Simulation summary

Ar trapped at a vacancy of Si in trinickel silicide [#221] was studied in r²SCAN+rVV10 on rescaled r²SCAN geometries (remark: not checked against measurements; the lowest interstitial has a host atom off its site, which may take a high barrier to reach; in the undisturbed crystal it would dissolve less, bind to vacancies more strongly and perhaps move faster; the small cell strains the interstitial, raising its energy), where its log₁₀ cv for 50% Ar trapping at 100 °C (cv in vacancies per host atom) equals -91.0, its log₁₀ cv for 50% Ar trapping at 400 °C (cv in vacancies per host atom) equals -50.0 and its log₁₀ cv for 50% Ar trapping at 800 °C (cv in vacancies per host atom) equals -31.0.